Simulation summary

Li2Rb2SSe (P4mm, #99) by r2SCAN meta-GGA => mean lattice thermal conductivity at 300 K 1.809 W/(m K), lattice thermal conductivity across the c axis at 300 K 2.081 W/(m K), lattice thermal conductivity along the c axis at 300 K 1.265 W/(m K), mean lattice thermal conductivity at 300 K with a single isotope of each element 1.825 W/(m K)
TaAl (P63/mmc) by PET-OMAD-S (machine-learned potential) => shear modulus (Hill average) 82.37 GPa, Young's modulus (Hill average) 210.3 GPa, elastic constant C11 245.9 GPa, elastic constant C12 134.5 GPa, elastic constant C13 86.23 GPa, elastic constant C33 304.0 GPa
Mg2LaZn2 (I4/mmm), -1% biaxial strain in the (110) plane by HSE06 hybrid DFT => lowest optical phonon at the zone centre (negative if imaginary) 94.72 cm⁻¹
In3Ga2AlAs6 (P-4m2) by PET-OMat-S (machine-learned potential) (remark: without LO-TO splitting) => top optical phonon 343 cm-1
Cd2SnSiP4 (I-42m) by DFT (PBEsol) => lowest optical phonon at the zone centre (negative if imaginary) 63.06 cm⁻¹
MnPt (Pm-3m, #221) by PBEsol+DMFT (remark: not the ground state) => largest lasting moment of a d shell in the paramagnet 3.982 μB, largest instantaneous moment of a d shell 4.075 μB
CuRuNb (I4mm, #107) by r2SCAN meta-GGA => density 9.806 g/cm³, mean distance to the nearest neighbour 2.667 Å, lattice constant a 3.246 Å, lattice constant c 8.278 Å, mean distance from the Nb site to its 10 nearest neighbours 2.693 Å
hexagonal delafossite CuScO2, applied [0001]–[11-20] shear of +1.12% by r2SCAN meta-GGA => energy relative to the unstrained cell 0.110 meV/atom, shear stress 0.229 GPa